Computed values

r2SCAN meta-GGA predicts that Si at the C position (site 4 of 4) in Ti₅Mo₂C₇ (R3̄m, rhombohedral) (x_Si = 4.76%) has a mean density of states in a window of roughly ±0.4 eV centred on EF of 0.302 states/eV per atom. r²SCAN+SOC gives a neutral Pd vacancy (site 1 of 5) in Y3TaPd12 (P4/mmm) (32-atom cell) a mean density of states in a window of roughly ±0.4 eV centred on EF of 0.226 states/eV per atom. r2SCAN meta-GGA gives Ca₂Ir₄ZnGa₃ (P4̄m2, tetragonal) a mean density of states in a window of roughly ±0.4 eV centred on EF of 0.376 states/eV per atom. OFR2 predicts that a neutral Sb vacancy in Zr₄Sb₂AsP (P3̄m1, trigonal) (cell size N_atoms = 32) has a mean density of states in a window of roughly ±0.4 eV centred on EF of 0.426 states/eV per atom.